First-principles data

## Ag₂Mg₅Y (Immm)
DFT-r2SCAN results
elastic modulus c11: 51.2 GPa
elastic modulus c12: 47.1 GPa
elastic modulus c13: 45.1 GPa
elastic modulus c22: 83.9 GPa
elastic modulus c23: 36.4 GPa
elastic modulus c33: 90.6 GPa

## AlPtCoTi (F4̄3m)
DFT-r2SCAN results
real permittivity ε′ at 633 nm: 20
ε″(633 nm): 17

## C₁₄H₉ClN₂ (P2₁)
r2SCAN+rVV10 shifted to the HSE06 gap results
principal refractive index at 589 nm (axis inclined 36° to c): 2.00
refractive index n_b at 589 nm: 2.15
refractive index at 589 nm for light polarized at 50° to a: 2.16

## K3AsS4 (Pnma)
r2SCAN+rVV10 results
shear modulus: 11.4 GPa
Young's modulus: 28.9 GPa
Poisson coefficient: 0.27
mass per unit volume: 2.42 g/cm3
hydrostatic bulk modulus: 20.6 GPa
elastic anisotropy index Aᵁ: 0.24